| Crystal | Symmetry | Functional | Result |
|---|---|---|---|
| CaPd2InGa | P4/nmm, #129 | r2SCAN | unscreened plasma energy of free electrons 5.31 eV; least unscreened plasma energy over polarisations 4.83 eV; lowest plasmon 11.54 eV; plasmonic quality −ε1/ε2 at 633 nm 1.3; sunlight absorbed by an opaque piece 27 %; daylight through a 10 nm film 42 % |
| YPt6Cu6 | Immm, #71 | r2SCAN | unscreened plasma energy of free electrons 4.02 eV; least unscreened plasma energy over polarisations 3.53 eV; plasmonic quality −ε1/ε2 at 633 nm 0.29; sunlight absorbed by an opaque piece 35 %; daylight through a 10 nm film 21 %; width of hyperbolic range 0.00 eV |
| Zr2Ni2Sn | P42/mnm, #136 | r2SCAN | unscreened plasma energy of free electrons 2.44 eV; least unscreened plasma energy over polarisations 2.20 eV; lowest plasmon 16.32 eV; sunlight absorbed by an opaque piece 43 %; daylight through a 10 nm film 19 %; width of hyperbolic range 0.00 eV |
| MgRhIrSn | F-43m | r2SCAN | unscreened plasma energy of free electrons 4.52 eV; lowest plasmon 18.17 eV; sunlight absorbed by an opaque piece 46 %; daylight through a 10 nm film 29 %; mean interband ε2 from 800 to 2500 nm 26 |
| LaAuSi2 | Cmcm | r2SCAN | unscreened plasma energy of free electrons 3.59 eV; least unscreened plasma energy over polarisations 2.69 eV; lowest plasmon 13.34 eV; plasmonic quality −ε1/ε2 at 633 nm 0.13; sunlight absorbed by an opaque piece 41 %; daylight through a 10 nm film 27 % |
| Ba2Ga3Al | Cm | r2SCAN | unscreened plasma energy of free electrons 2.12 eV; least unscreened plasma energy over polarisations 1.62 eV; lowest plasmon 11.48 eV; sunlight absorbed by an opaque piece 43 %; daylight through a 10 nm film 15 %; width of hyperbolic range 0.00 eV |
| Y8NTe4S3 | R-3m, #166 | r2SCAN | unscreened plasma energy of free electrons 2.38 eV; least unscreened plasma energy over polarisations 1.19 eV; lowest plasmon 16.59 eV; sunlight absorbed by an opaque piece 54 %; daylight through a 10 nm film 46 %; width of hyperbolic range 0.00 eV |
| BaSrZnAl | R3m | r2SCAN+rVV10 | unscreened plasma energy of free electrons 2.39 eV; least unscreened plasma energy over polarisations 1.60 eV; lowest plasmon 9.29 eV; plasmonic quality −ε1/ε2 at 633 nm 0.83; sunlight absorbed by an opaque piece 42 %; daylight through a 10 nm film 52 % |
| Ca2Zn3Al | Fmmm, #69 | r2SCAN | unscreened plasma energy of free electrons 5.00 eV; least unscreened plasma energy over polarisations 4.60 eV; lowest plasmon 12.18 eV; plasmonic quality −ε1/ε2 at 633 nm 1.6; sunlight absorbed by an opaque piece 28 %; daylight through a 10 nm film 46 % |
| Nb10Ge6P | P-31m, #162 | r2SCAN | unscreened plasma energy of free electrons 2.67 eV; lowest plasmon 20.18 eV; plasmonic quality −ε1/ε2 at 633 nm 0.11; sunlight absorbed by an opaque piece 41 %; daylight through a 10 nm film 25 %; width of hyperbolic range 0.00 eV |
| Ag2Au8Zn | C2/m, #12 | r2SCAN | unscreened plasma energy of free electrons 7.63 eV; least unscreened plasma energy over polarisations 7.14 eV; plasmonic quality −ε1/ε2 at 633 nm 5.0; sunlight absorbed by an opaque piece 18 %; daylight through a 10 nm film 59 %; width of hyperbolic range 0.00 eV |
| YMg2AgAu4 | R-3m, #166 | r2SCAN | unscreened plasma energy of free electrons 5.48 eV; least unscreened plasma energy over polarisations 4.59 eV; plasmonic quality −ε1/ε2 at 633 nm 1.1; sunlight absorbed by an opaque piece 29 %; daylight through a 10 nm film 33 %; width of hyperbolic range 0.00 eV |
| Ir2ZnSn2 | Immm | r2SCAN | unscreened plasma energy of free electrons 5.43 eV; least unscreened plasma energy over polarisations 4.79 eV; lowest plasmon 14.83 eV; plasmonic quality −ε1/ε2 at 633 nm 0.29; sunlight absorbed by an opaque piece 43 %; daylight through a 10 nm film 42 % |
| Nb4Co4Si7 | I4/mmm, #139 | r2SCAN | unscreened plasma energy of free electrons 2.39 eV; least unscreened plasma energy over polarisations 2.14 eV; sunlight absorbed by an opaque piece 46 %; daylight through a 10 nm film 26 %; mean interband ε2 from 800 to 2500 nm 39 |
| Sc2FeIr5B2 | P4/mbm, #127 | r2SCAN | unscreened plasma energy of free electrons 2.32 eV; least unscreened plasma energy over polarisations 1.95 eV; lowest plasmon 21.88 eV; sunlight absorbed by an opaque piece 48 %; daylight through a 10 nm film 16 %; width of hyperbolic range 0.00 eV |
| Ag2Zn5Ga5 | C2/m, #12 | r2SCAN | unscreened plasma energy of free electrons 6.52 eV; least unscreened plasma energy over polarisations 5.26 eV; lowest plasmon 12.36 eV; plasmonic quality −ε1/ε2 at 633 nm 1.2; sunlight absorbed by an opaque piece 17 %; daylight through a 10 nm film 10 % |
| Ta5Al3B | P63/mcm, #193 | r2SCAN | unscreened plasma energy of free electrons 2.84 eV; least unscreened plasma energy over polarisations 2.53 eV; lowest plasmon 20.02 eV; sunlight absorbed by an opaque piece 45 %; daylight through a 10 nm film 18 %; width of hyperbolic range 0.00 eV |
| HfZr2Rh | Cmcm, #63 | r2SCAN | unscreened plasma energy of free electrons 3.19 eV; least unscreened plasma energy over polarisations 2.93 eV; lowest plasmon 13.97 eV; plasmonic quality −ε1/ε2 at 633 nm 0.18; sunlight absorbed by an opaque piece 38 %; daylight through a 10 nm film 20 % |
| YbAgGa2 | Pnma | r2SCAN | unscreened plasma energy of free electrons 2.98 eV; least unscreened plasma energy over polarisations 2.21 eV; lowest plasmon 13.17 eV; sunlight absorbed by an opaque piece 44 %; daylight through a 10 nm film 17 %; width of hyperbolic range 0.00 eV |
| skutterudite YRu4P12 | - | r2SCAN | unscreened plasma energy of free electrons 1.62 eV; lowest plasmon 21.90 eV; interband onset 0.32 eV; sunlight absorbed by an opaque piece 58 %; daylight through a 10 nm film 28 %; mean interband ε2 from 800 to 2500 nm 7.5 |
| Ba2Au3ZnSn4 | P-4m2 | r2SCAN | unscreened plasma energy of free electrons 4.75 eV; least unscreened plasma energy over polarisations 3.21 eV; lowest plasmon 11.15 eV; plasmonic quality −ε1/ε2 at 633 nm 0.13; sunlight absorbed by an opaque piece 41 %; daylight through a 10 nm film 30 % |
| LaNi4P12 | Im-3, #204 | r2SCAN | unscreened plasma energy of free electrons 3.29 eV; lowest plasmon 17.95 eV; sunlight absorbed by an opaque piece 44 %; daylight through a 10 nm film 25 %; mean interband ε2 from 800 to 2500 nm 39 |
| Mg2Ir5B2P | P4/mbm | r2SCAN | unscreened plasma energy of free electrons 4.20 eV; least unscreened plasma energy over polarisations 3.29 eV; lowest plasmon 23.65 eV; sunlight absorbed by an opaque piece 48 %; daylight through a 10 nm film 27 %; width of hyperbolic range 0.00 eV |
| Cr2MnRu | P4mm, #99 | r2SCAN | unscreened plasma energy of free electrons 2.25 eV; least unscreened plasma energy over polarisations 1.88 eV; lowest plasmon 19.51 eV; sunlight absorbed by an opaque piece 43 %; daylight through a 10 nm film 13 %; width of hyperbolic range 0.00 eV |